Computed values

With r2SCAN meta-GGA, we obtain for brittle cleavage parallel to the (111) crystallographic plane of magnesium aluminate [Fd-3m] (spinel) (remark: this method missed its lab check; may depend on the slab's thickness; leaves out plastic flow and lattice trapping) a Griffith K_Ic for the least tough crack-front direction of 1.31 MPa m^0.5 and a mode I critical stress intensity factor from the Griffith criterion, maximized over crack-front directions of 1.33 MPa m^0.5.
With r2SCAN meta-GGA, we obtain for brittle cleavage parallel to the (10-10) crystallographic plane of silicon carbide [P63mc] (hexagonal wurtzite) (remark: this method missed its lab check; leaves out plastic flow and lattice trapping) a Griffith K_Ic for the least tough crack-front direction of 1.58 MPa m^0.5 and a mode I critical stress intensity factor from the Griffith criterion, maximized over crack-front directions of 1.64 MPa m^0.5.